A C atom (in C12H10Co2O6; bonded to O, C and 2 Co) of reacted dicobalt hexacarbonyl tert-butylacetylene (rearranged) on clean monoclinic HfO2(-111) slab (at a coverage of 0.76/nm²) was studied in r²SCAN on r²SCAN+rVV10 geometries (remark: other products may be lower; less sure, as electrons probably drifted into a level that the hole pulls down), where its C Bader charge (core-hole state, incl. hole charge) equals -0.23 e and its adsorbate Bader electron gain in the core-hole state (overstates charge transfer) equals 0.20. Within rev-vdW-DF2, the reaction Cu(Me-amd)* → Cu* + Me-amd* on Al/Cu-terminated η2-CuAl(001) (axes b < c < a) (Me-amd: N,N'-dimethylacetamidinate) (remark: this method missed its lab check) is found to have an energy barrier for the surface reaction from the adsorbed initial state of 0.45 eV and a saddle-point energy with respect to the gaseous reactant of -4.06 eV. An O atom (of a hydroxyl; neighbours Zn at 2.01 Å (which has 4 O), Zn at 2.14 Å (4 O), In at 2.49 Å (6 O); H at 0.976 Å; 0.98 Å from the defect) at interstitial H (charge +1; as a hydroxyl; nearest metals Zn at 2.4 Å, Zn at 2.4 Å, Zn at 2.6 Å, Zn at 2.6 Å and In at 2.7 Å) in amorphous In-Zn oxide (In:Zn = 1:5) was studied in r²SCAN with half a core hole (remark: such values missed their lab check; a learned potential made the glass), where its ΔE_onset (O K-edge XAS, relative to the same atom without the defect) equals 2.10 eV and its ΔE_centroid (O K-edge XAS, relative to the same atom without the defect) equals 1.24 eV. Within r²SCAN on HSE06 geometries, Au on Ga's site in InGaZnO4 (space group P2/m) (Ga and Zn ordered in rows, charge -1, spin 1/2, about Cs symmetry, nucleus: Ga with 5 O at 1.91 to 1.97 Å, 3.12 Å from the atom with the most spin) is found to have a ⁶⁹Ga quadrupolar coupling constant CQ of -14.8 MHz and a Voronoi spin population of the atom of -0.001 electrons.